InGaZnO4 (amorphous), O atom (bonded to 1 In, 1 Ga and 1 Zn; 3.40 Å from the defect) at an O vacancy holding one H (charge +1; as H on metal; the missing O was bonded to 1 In, 2 Ga and 1 Zn; nearest metals Zn at 2.0 Å, Ga at 2.2 Å, In at 2.3 Å, Zn at 3.3 Å and Ga at 3.4 Å); r2SCAN (remark: such values missed their lab check; a learned potential made the glass; includes a lasting rearrangement of the glass; the sign means little, as η is near 1); ¹⁷O quadrupolar coupling constant C_Q: 4.09 MHz; η_Q: 0.94